Calculated properties

[MACE-MPA-0+D3(BJ) (machine-learned potential)] SnCl₃Br (#31), at 0.5 gigapascals: volume = 33 Å^3/atom
[GGA-PBEsol] ZnCaO₂ (#59), under biaxial strain of -1.2% in the (001) plane: E_strain = 3.143 meV per atom, direction-averaged in-plane stress σip (positive for tension) = -3.395 GPa
[GGA-PBEsol] Co₃V₂ (#63): compression modulus = 239 GPa
[DFT-LDA] Hg₅PbS₄Se₂ (#156) (remark: doubtful: it includes the strain energy of another functional's geometry): formation energy from the elements = -0.2 eV atom⁻¹
[r²SCAN] ZrBaO₃ (#140), strained +2.25% in shear between [110] and [001]: E_strain = 2.084 meV per atom, shear stress = 1.991 GPa
[r2SCAN+D3(BJ)] VTe₃ (#63): volume = 25 Å^3/atom
[DFT-LDA] ScY₃O₆ (#148): electron effective mass m* = 0.55 m0
[DFT-LDA] W₃Se₂Te₄ (#156), ε_[1-100] = -0.8%, uniaxial: harmonic mean of the directional hole effective masses = 0.656 m0
[GW (G0W0 from r2SCAN)] RuO₄ (#15), at 1.5 gigapascals: calculated band-gap energy = 5.2 eV
[HSE06+D3] C₁₀H₆Cl₂N₂S₂ (#2), at 1 gigapascals: calculated minimum direct band gap = 3.384 eV
[GGA-PBEsol] AgAuEu (#12): DOS near EF (about ±0.2 eV) = 1.520 states/eV per atom, spin polarization around the Fermi energy = 79.64 %, largest local spin magnetic moment μ_spin = 6.545 μ_B
[r²SCAN] AlTaZr (#194): compression modulus = 144 GPa